Simulation summary

Within DFT-PBE, aluminum yttrium scandium oxide (AlYSc₂O₆) (P4/mmm) is found to have an average DOS within approximately ±0.2 eV of the Fermi level of 0.825 states/eV per atom.